near-interface oxygen vacancy in a-SiO2/a-InGaZnO4, 1.6 Å deep in a-SiO2, measured from interface 1 by HISS (remark: one site in one model; shallow levels aren't counted) -> stable charge q between the valence and conduction band edges of a-InGaZnO4 2 e